Simulation summary

cubic CoPb2PO6 (space group Fm-3m, no. 225); vdW-DF2; density of states within about 0.2 eV of the Fermi level: 0.529 states/eV per atom; spin polarisation near the Fermi level: -99.53 %; largest spin moment on one atom: 2.761 μB
Mg2MnSe3 (space group Imm2); DFT (PBEsol); energy of formation: -0.89 eV per atom